## cubic GaAs, ruthenium substituting for gallium, spin-polarized, total moment 0 μB at charge state +1 and 1 μB at charge state 0
r2SCAN + one-dimensional multiphonon theory with HSE06 coupling results
remark: other routes probably dominate; such values missed their lab check badly, and real capture can be far faster
direct multiphonon capture cross-section at 300 K (hole capture at charge 0): 5.5e-18 cm²

## In-Ga-Zn oxide (amorphous, 10:1:1 metal atomic ratio), In atom (with a share of the trapped electrons; neighbours O at 2.10, 2.19, 2.30, 2.37 and 2.59 Å; nearest metal In at 2.90 Å; 1.7 Å from the defect) at an O vacancy (charge 0; the missing O was bonded to 2 In and 1 Ga; nearest metals In at 1.7 Å, In at 1.8 Å, Ga at 2.2 Å, In at 3.6 Å and Zn at 3.8 Å)
LAK on r2SCAN geometries results
remark: such values missed their lab check, which had only other elements; a learned potential made the glass; it may ionize in a larger cell
quadrupole coupling C_Q of ¹¹⁵In: -362 MHz
field-gradient asymmetry η: 0.73

## gaseous In(SiCl3)Cl2, name: dichloro(trichlorosilyl)indium
ωB97M-V//ωB97X-D3(BJ) results
remark: not checked against measurements
vertical ionization energy: 10.40 eV
adiabatic ionization energy: 9.61 eV
vertical electron affinity: 1.06 eV
adiabatic electron affinity: 2.40 eV
anion vertical detachment energy: 3.42 eV

## reaction Ru(cymene)(chd)* → Ru(chd)* + cymene* on Ru(0001) precovered with 0.6 cymene per nm², 1.59 nm² cell, chd: 1,3-cyclohexadiene, cymene: p-cymene
r2SCAN+rVV10//rev-vdW-DF2 results
remark: the same calculation in rev-vdW-DF2 missed its lab check on clean surfaces' barriers; the barrier may be too high, as the path starts above the reactants' lowest state
activation barrier from the adsorbed reactant: 0.99 eV

## reaction Ni(iPr-amd)* → Ni(CH3CH(CH3)NC(CH2)NCH(CH3)CH3)* + H* on Ni/Si-terminated NiSi(111), iPr-amd: N,N'-diisopropylacetamidinate
r2SCAN+rVV10//rev-vdW-DF2 results
remark: the same calculation in rev-vdW-DF2 missed its lab check
activation barrier from the adsorbed reactant: 1.59 eV

## gaseous Sb(NEtMe)3
PBE0-D3(BJ) results
shortest Sb-N distance (centre to ligand): 2.021 Å
longest Sb-N distance (centre to ligand): 2.042 Å
intrinsic atomic orbital charge on the central Sb: 1.10 e
Bader charge on the central Sb: 1.61 e

## the aqueous oxidation of the Ge-Si bond of Ge(SiH3)(OH)2-SiH3 (a cluster model of SiGe) by H2O2, 4 further explicit waters, etchant at 1 mol/L, multistep oxidation
LC-ωPBE-D3(BJ)/SMD//B3LYP-D4 results
remark: this method missed its lab check
Gibbs energy of the reactant complex relative to the separated reactants (25 °C): 16.9 kJ/mol
Gibbs energy of the intermediate relative to the separated reactants (with the bond whole, 25 °C): 81.4 kJ/mol
Gibbs energy of the second transition state relative to the separated reactants (Ge-O forms, Ge-Si breaks, O-O breaks and 3 H transfers, 25 °C): 123.0 kJ/mol
Gibbs energy of the product complex relative to the separated reactants (25 °C): -437.9 kJ/mol

## low-cristobalite SiO2(101) carrying 4.9 single silanol (≡Si–OH) sites per nm², etch step (*O)3SiH + H2O(g) → (*O)3Si(OH) + H2(g) (H2O replacing H), 1.63 nm² supercell
r2SCAN+rVV10 results
remark: not checked against measurements
adsorption energy before reaction (negative if bound): -0.73 eV
reaction energy (from the separated reactants to the separated products): -1.18 eV
reaction energy (from the separated reactants to the adsorbed products, before desorption): -1.25 eV
desorption energy of the gaseous product: 0.07 eV

## In-Ga-Zn oxide (amorphous, 1:3:2 metal atomic ratio), Zn atom (bonded to 4 O; 2.47 Å from the defect) at interstitial H (charge -1; as a hydroxyl; nearest metals Zn at 2.4 Å, Zn at 2.5 Å, Zn at 2.8 Å, In at 2.9 Å and Ga at 2.9 Å)
r²SCAN results
remark: such values missed their lab check; a learned potential made the glass; metals trap two of the electrons, and in HSE06 such forms are almost never as stable as charge +1
quadrupole coupling C_Q of ⁶⁷Zn: -17.5 MHz
field-gradient asymmetry η: 0.76

## adsorbate-free amorphous HfO2, reaction Hf(NMe2)4 → Hf(NMe2)3* + NMe2* (dissociative adsorption), 1.19 nm² surface cell
HSE06-D3(BJ)//r2SCAN+rVV10 results
remark: one patch of a glass that a learned potential made; the saddle covers only a later part of the step; the saddle may be that of another motion
calculated gap of the thin slab with its surface states (at the transition state): 4.04 eV

## R3m InGaZnO4 with Hf substituted for 6.25% of the In atoms (7.7×10²⁰ cm⁻³), crystal with Ga and Zn in separate layers, periodic array of neutral dopants, at the undoped r2SCAN lattice, site symmetry 3m, no spin-orbit coupling
r²SCAN results
remark: not checked against measurements; another form is close in energy, and other methods may prefer it
Fermi level above the conduction band edge (undoped host with as many electrons in jellium): 1.003 eV

## unmodified copper (111), ordered monolayer of the thiol C18H38S (R-SH → RS* + ½ H2, R = octadecyl), 5.21 molecules/nm², 2 per cell
rev-vdW-DF2 results
remark: this kind of calculation missed its lab check; without the metal adatoms that real thiolates bind
monolayer thickness (from the uncoated surface's top atom to the molecules', not counting H): 21.4 Å

## free-standing rutile (P42/mnm) SnO2(110) slab with 4 cation layers, 2×1 cell, with 2 × (O replaced by 2 F) on each face per 43 Å² cell
r2SCAN+rVV10 results
remark: not checked against measurements
change from the bulk in the spacing between cation layers 1 and 2 (counted from the surface, mean of both faces): -0.2 %
change from the bulk in the spacing between cation layers 2 and 3 (counted from the surface, mean of both faces): 0.0 %

## a-InGaZnO4 at a low density of 4.75 g/cm³, O atom (bonded to 2 Ga and 1 Zn; 3.82 Å from the defect) at interstitial H (charge +1; as a hydroxyl; nearest metals Zn at 2.6 Å, In at 2.6 Å, In at 2.7 Å, Ga at 3.3 Å and Ga at 3.6 Å)
HSE06 on r2SCAN geometries results
remark: such values missed their lab check; a learned potential made the glass; includes a lasting rearrangement of the glass
quadrupole coupling C_Q of ¹⁷O: 6.03 MHz

## amorphous TiO2 surface with an OH density of 4.1 nm⁻², reaction Ru(PhEt)(Et-chd) → Ru(PhEt)* + Et-chd (Ru(PhEt)(Et-chd) = (1-ethyl-1,4-cyclohexadiene)(ethylbenzene)ruthenium), 1.46 nm² surface unit cell
r2SCAN+rVV10 results
remark: its electronic state is in doubt; may be too low, as electrons probably enter the slab's coarsely sampled conduction band; one patch of a glass that a learned potential made
Bader charge of the reacting O atom at the transition state: -1.26 e
Bader charge of the reacting Ru atom at the transition state: 0.74 e

## formation of [Hf(C2H5NO2)(OH)2(H2O)3]²⁺ from [Hf(OH)2(H2O)6]²⁺ and C2H5NO2 with release of 3 H2O in aqueous solution, ligand, in any protonation state: glycinate
r2SCAN-D4/SMD//B3LYP-D4 with no outer waters results
remark: not checked against measurements, and ωB97M-V/SMD's mean absolute error on binding constants is 8.1 log units
log10 of the equilibrium constant at 25 °C: 7.5

## polar Pca2₁ Hf0.5Zr0.5O2 containing Sr on 3.12% of cation sites together with compensating O-site vacancies on 1.56% of O sites, (111) film, +3% biaxial strain, Zr16Hf15SrO63 SQS cell, single domain, axis 1 = long axis, axis 3 ∥ P (fluorite reference)
r2SCAN+rVV10 results
remark: not checked against measurements
elastic constant C44: 69 GPa
elastic constant C55: 40 GPa
elastic constant C66: 79 GPa

## gas-phase reaction Ir(iPr-amd)(CO)2 → Ir(CO)2 + iPr-amd, iPr-amd: N,N'-diisopropylacetamidinato
a collision-limit estimate on r2SCAN-D4//PBE0-D3(BJ) results
remark: not checked against measurements; spin-orbit coupling is treated only roughly
log10 of an upper bound on the high-pressure rate constant in s⁻¹ (200 °C): -27.5
log10 of an upper bound on the high-pressure rate constant in s⁻¹ (300 °C): -19.3
log10 of an upper bound on the high-pressure rate constant in s⁻¹ (400 °C): -13.5

## Mo((CH3)3CNH)(NH)* dissociation to Mo(NH)* + (CH3)3CNH* on β-Mo2N(001) (Mo/N-terminated)
r2SCAN+rVV10//rev-vdW-DF2 results
remark: the same calculation in rev-vdW-DF2 missed its lab check; no saddle was found on the path
energy of the proposed path's top above the adsorbed reactant: 1.23 eV

## oxidative attack of Br2 on the Ga–P bond of the GaCl2(H2O)–PH2 cluster model of GaP in water, stepwise oxidation mechanism, 3 additional explicit waters, etchant concentration 1 mol/L
ωB97M-V/SMD//B3LYP-D4 results
remark: this method missed its lab check; includes the metal's uptake of water; the metal may hold too few waters
Gibbs energy of the reactant complex relative to the separated reactants (25 °C): 0.4 kJ/mol
Gibbs energy of the first transition state relative to the separated reactants (P-Br forms and Br-Br breaks, 25 °C): 37.1 kJ/mol
Gibbs energy of the intermediate relative to the separated reactants (with the bond whole and no new group other than water on the metal after the oxidant has split, 25 °C): -144.7 kJ/mol
Gibbs energy of the product complex relative to the separated reactants (25 °C): -231.9 kJ/mol

## zinc-blende BP, lanthanum substituting for boron, neutral charge state, relaxed off-site La configuration
r²SCAN results
displacement of La from the lattice site: 0.72 Å

## wurtzite AlN with Mg on 8.33% of the cation sites and Ta on 4.17% of the cation sites, stress-free, one quasi-random Al42Mg4Ta2N48 cell
r2SCAN+rVV10 results
volume per cation site: 21.36 Å³
c/a ratio: 1.591
mean internal parameter u: 0.3831

## reaction 1/2 [RhCl(CO)2]2(g) + 1/6 B2H6(g) → Rh(s) + 1/3 BCl3(g) + 2 CO(g) + 1/2 H2(g)
optB88-vdW//rev-vdW-DF2 results
remark: this method missed its lab check, putting depositions too far uphill
electronic reaction energy: 1.14 eV
reaction free energy with each gas at 1 bar (200 °C): -0.43 eV
reaction free energy with each gas at 1 bar (300 °C): -0.72 eV
reaction free energy with each gas at 1 bar (400 °C): -1.01 eV

## β-Si3N4(0001) functionalized with NH2 at 6.0/nm² and NH at 6.0/nm², band of the bend of NH bonded to two Si (the 4th highest in wavenumber of 4 such; one mode per cell) at the reacting site after the step N-HfCl3* + NH3 → N-HfCl2(NH2)* + HCl (earlier: HfCl4 binds at N-H and loses Cl as HCl), 1.5 nm² supercell
r2SCAN+rVV10 results
remark: such values missed their lab check in r2SCAN+rVV10; the product may have lower forms; less sure, as it couples to atoms that were held
harmonic wavenumber: 709 cm-1
harmonic wavenumber with D in place of H: 507 cm-1